{"compound": "Ca2GaSbO6", "space_group": "C2/m", "method": "HLE17", "remark": "doubtful", "hole effective mass (harmonic mean over directions) [mₑ]": 1.966}
{"compound": "HI2Na", "space_group": "No. 140", "method": "r2SCAN", "hole effective mass (harmonic mean over directions) [mₑ]": 0.647}
{"compound": "BaO6PbS", "space_group": "No. 149", "method": "LDA", "hole effective mass (harmonic mean over directions) [mₑ]": 3.920, "Voigt–Reuss–Hill shear modulus [GPa]": 37.59, "Hill-averaged Young's modulus [GPa]": 100.7, "elastic constant C11 [GPa]": 202.5, "elastic constant C12 [GPa]": 124.0}
{"compound": "K2NaLiCu4Se4", "space_group": "C2/m", "method": "HISS", "hole effective mass (harmonic mean over directions) [mₑ]": 0.307, "Voigt–Reuss–Hill shear modulus [GPa]": 22.38, "Hill-averaged Young's modulus [GPa]": 56.72, "highest Γ-point phonon frequency of the simulation cell [cm⁻¹]": 230.0, "Poisson's ratio νH in the Hill approximation": 0.267, "longitudinal sound velocity vl (polycrystalline) [km/s]": 4.001}
{"compound": "Cd2Hg2STe3", "space_group": "No. 156", "method": "HSE06", "remark": "doubtful: the gap is so narrow that the bands may be inverted", "hole effective mass (harmonic mean over directions) [mₑ]": 0.101}
{"compound": "AsBa3Be3H3P2", "space_group": "No. 146", "method": "SCAN+rVV10", "hole effective mass (harmonic mean over directions) [mₑ]": 1.505, "energy of mixing ΔE_mix (reference states: BaBePH and BaBeAsH, both in space group P3m1) [meV/atom]": -0.073}
{"compound": "Mg6S4SeTe", "space_group": "No. 8", "method": "AK13", "remark": "doubtful", "hole effective mass (harmonic mean over directions) [mₑ]": 1.740}
{"compound": "Ge3Si3Sn2", "space_group": "No. 38", "method": "HISS", "hole effective mass (harmonic mean over directions) [mₑ]": 0.134}
{"compound": "ScAlO3", "space_group": "R-3", "method": "TASK", "remark": "doubtful", "hole effective mass (harmonic mean over directions) [mₑ]": 2.198}
{"compound": "BeInAlTeSe3", "space_group": "P1", "method": "mTASK", "remark": "doubtful", "hole effective mass (harmonic mean over directions) [mₑ]": 0.501}
{"compound": "Al4S7Sr", "space_group": "No. 15", "method": "LDA", "remark": "doubtful", "hole effective mass (harmonic mean over directions) [mₑ]": 0.948}
{"compound": "AuRhS2", "space_group": "No. 166", "method": "PBEsol", "hole effective mass (harmonic mean over directions) [mₑ]": 0.835, "Voigt–Reuss–Hill shear modulus [GPa]": 34.87, "Hill-averaged Young's modulus [GPa]": 95.48, "elastic constant C11 [GPa]": 149.7, "elastic constant C12 [GPa]": 71.10}
{"compound": "Li5O4Tl", "space_group": "No. 10", "method": "r2SCAN", "remark": "doubtful", "hole effective mass (harmonic mean over directions) [mₑ]": 1.522}
{"compound": "GaO3Si", "space_group": "No. 162", "method": "PBEsol", "hole effective mass (harmonic mean over directions) [mₑ]": 0.576, "Voigt–Reuss–Hill shear modulus [GPa]": 73.95, "Hill-averaged Young's modulus [GPa]": 190.3, "elastic constant C11 [GPa]": 349.9, "elastic constant C12 [GPa]": 102.7}
{"compound": "AsNa2PRb4", "space_group": "No. 187", "method": "r2SCAN", "hole effective mass (harmonic mean over directions) [mₑ]": 1.011}
{"compound": "Na3VS2Se2", "space_group": "Fmm2", "method": "r2SCAN", "hole effective mass (harmonic mean over directions) [mₑ]": 0.644}
{"compound": "Be2P3SbSi2", "space_group": "No. 5", "method": "r2SCAN", "hole effective mass (harmonic mean over directions) [mₑ]": 0.294}
{"compound": "CdHgMgTe3", "space_group": "No. 8", "method": "LDA", "hole effective mass (harmonic mean over directions) [mₑ]": 0.154}
{"compound": "Al2ILiS3", "space_group": "No. 8", "method": "mTASK", "remark": "doubtful", "hole effective mass (harmonic mean over directions) [mₑ]": 0.788}
{"compound": "BaMgPH", "space_group": "P3m1", "method": "PBEsol", "hole effective mass (harmonic mean over directions) [mₑ]": 0.479, "Voigt–Reuss–Hill shear modulus [GPa]": 29.57, "Hill-averaged Young's modulus [GPa]": 72.26, "elastic constant C11 [GPa]": 111.6, "elastic constant C12 [GPa]": 47.12}
{"compound": "Ca2In4SO7", "space_group": "R3m", "method": "r2SCAN+D3(BJ)-ATM", "hole effective mass (harmonic mean over directions) [mₑ]": 0.975}
{"compound": "Ca5As8", "space_group": "C2/m", "method": "LDA", "hole effective mass (harmonic mean over directions) [mₑ]": 0.231}
{"compound": "HgMg5O6", "space_group": "No. 38", "method": "MVS", "hole effective mass (harmonic mean over directions) [mₑ]": 1.646}
{"compound": "CuSeTl", "space_group": "No. 129", "method": "LDA", "remark": "doubtful: it relaxed to a cell whose proportions differ from the given one's by over 8%", "hole effective mass (harmonic mean over directions) [mₑ]": 0.505}
{"compound": "Br2ClLu", "space_group": "No. 1", "method": "optB88-vdW", "hole effective mass (harmonic mean over directions) [mₑ]": 1.136, "Voigt–Reuss–Hill shear modulus [GPa]": 6.93, "Hill-averaged Young's modulus [GPa]": 17.73, "Poisson's ratio νH in the Hill approximation": 0.279}
{"compound": "CaPbTe2", "space_group": "P4/mmm", "method": "vdW-DF3-opt2", "hole effective mass (harmonic mean over directions) [mₑ]": 0.128}
{"compound": "GaHRbSb", "space_group": "No. 156", "method": "TASK", "remark": "doubtful", "hole effective mass (harmonic mean over directions) [mₑ]": 0.157}
{"compound": "Cu2S4SiSr", "space_group": "No. 121", "method": "SOGGA", "hole effective mass (harmonic mean over directions) [mₑ]": 0.698}
{"compound": "Ba2TlNbO6", "space_group": "Fm-3m", "method": "SCAN+rVV10", "remark": "doubtful", "hole effective mass (harmonic mean over directions) [mₑ]": 0.648}
{"compound": "BiCaSe3", "space_group": "No. 12", "method": "LDA", "remark": "doubtful", "hole effective mass (harmonic mean over directions) [mₑ]": 0.514}
{"compound": "K2Sb2Th", "space_group": "No. 164", "method": "LDA", "hole effective mass (harmonic mean over directions) [mₑ]": 0.450}
{"compound": "Zn3SiGe2P6", "space_group": "C2", "method": "LDA", "hole effective mass (harmonic mean over directions) [mₑ]": 0.199, "energy of mixing ΔE_mix (reference states: ZnGeP2 and ZnSiP2, both in space group P-4m2) [meV/atom]": -0.488}